First-principles data

DFT-LDA run on LaClBrI [#160] finished: mh* (harmonic average over directions) = 0.645 m₀
DFT (PBEsol) run on K2AcLaO4 [P2/m] finished: mh* (harmonic average over directions) = 1.255 m₀, Voigt–Reuss–Hill shear modulus = 34.74 GPa, aggregate Young's modulus Y (VRH) = 88.67 GPa, Voigt-Reuss-Hill Poisson ratio ν_VRH = 0.276, longitudinal wave velocity of the polycrystalline aggregate = 4.496 km s⁻¹
DFT-LDA run on K2PtO2 [Cmc21] (remark: doubtful) finished: mh* (harmonic average over directions) = 2.198 m₀
mBEEF run on CaMgS2 [#123] finished: mh* (harmonic average over directions) = 0.547 m₀, energy relative to the R-3m phase = 65.22 meV/atom